DFT results

YNi4B [No. 191] was studied in DFT (LDA), where its electronic density of states near the Fermi level (within about 0.4 eV) equals 0.580 states/eV per atom.